DFT (r2SCAN) predicts that Sc12ZnIn3 (P4/mmm) has a bulk modulus B_0 of 64 GPa. DFT (r2SCAN) predicts that Ti5InAl4 (P4/mmm) has an optical reflectivity R at 450 nm of 49 %, an optical reflectivity R at 550 nm of 50 %, an optical reflectivity R at 633 nm of 50 % and an optical reflectivity R at 650 nm of 50 %. DFT (r2SCAN) predicts that PdAu4In (C2/m) has an occupation n_5p per In atom of 2.3 and a centre of gravity of the occupied In 5p states with respect to the Fermi energy of -4.40 eV. r2SCAN+rVV10 gives ordered La3GeTe1.5S0.5 (C2/m) a V_zz(Ge) of 0.87 ×10²¹ V/m², a η_Q(Ge) of 0.89, a magnitude of the Ge quadrupole coupling constant of 4.11 MHz, a position of the highest-frequency peak in the germanium NQR spectrum of 0.639 MHz, a V_zz(S) of -0.86 ×10²¹ V/m² and a η_Q(S) of 0.26.